Task: estimate the PBEsol+DMFT result for a Rb-on-K substitution in KFeO2 (potassium ferrite) (space group I-42d, tetragonal) (site fraction 1/8).
Answer: largest lasting moment of a d shell in the paramagnet 4.639 μB and largest instantaneous moment of a d shell 4.672 μB

Q: What does DFT (PBEsol) give for SnInNi2Co2Sb2 (space group #25)?
A: The formation energy is -0.16 eV per atom.